Formula & Space group & Case & Theory & Remark & Result \\
\hline
SnGeS₂ & P4/mmm, #123 & - & PBE & without LO-TO splitting & highest phonon wavenumber at q = 0 (without LO–TO splitting) 155 cm⁻¹ \\
In3AlP2As2 & Cm & -2% biaxial strain in the (001) plane & HSE06@PBE & - & calculated band gap 1.40 eV \\